## CrInCs2I2Cl4 [I4/mmm]
PBEsol+DMFT results
highest long-lived on-site d-electron moment in the paramagnetic (PM) phase: 3.260 μB
maximum instantaneous local moment of a d shell: 3.428 μB

## GaCo4Mn3 [I4/mmm]
PBEsol+DMFT results
highest long-lived on-site d-electron moment in the paramagnetic (PM) phase: 3.376 μB
maximum instantaneous local moment of a d shell: 3.570 μB